1. reaction MoH2Cp2* → MoH2(Cp)* + (Cp)* on Mo(111): rev-vdW-DF2 (remark: this method missed its lab check; the barrier may be far too high, as the path may not begin at the reactant's lowest pose; it probably has a faster way to split; no saddle, as the path falls straight to the products) top of the proposed energy profile, with the gas-phase reactant as the zero of energy -3.90 eV
2. BAs (space group F-43m), under a constant hydrostatic pressure of 8 GPa, in shear on (111) along [11-2], other stresses relaxed, stress and strain counted from the hydrostatic state: r2SCAN meta-GGA Cauchy shear stress τ under 42% shear deformation 21.7 GPa, Cauchy shear stress τ under 45.5% shear deformation 21.8 GPa, Cauchy shear stress τ under 49% shear deformation 21.8 GPa, Cauchy shear stress τ under 52.5% shear deformation 21.7 GPa, Cauchy shear stress τ under 56% shear deformation 21.3 GPa
3. WC (space group P-6m2), free-standing 1.28 nm thick (0001) film, 9 atomic layers, both faces W-terminated, with 6.8 F atoms/nm² adsorbed in an ordered layer on the top face: PBEsol on rescaled r2SCAN geometries (remark: this method missed its lab check on elements' work functions) work function Φ averaged over both faces 4.56 eV
4. AlN, nitrogen self-interstitial neighboring the nitrogen self-interstitial (N$_\text{i}$–N$_\text{i}$), charge 0, C1 symmetry, atom: the other of the defect's two N, with 2 N and 3 Al as neighbours: r2SCAN meta-GGA Einstein frequency along the stiffest axis (all other atoms fixed) 1136 1/cm, Einstein wavenumber along the intermediate principal axis (all other atoms fixed) 996 1/cm, lowest principal Einstein frequency of the atom with the rest of the lattice held fixed 463 1/cm